Simulation summary

According to hybrid DFT (HSE06), NaAuCo₂O₄ (space group C2/m) has an average volume per atom of 10.9 A^3/atom.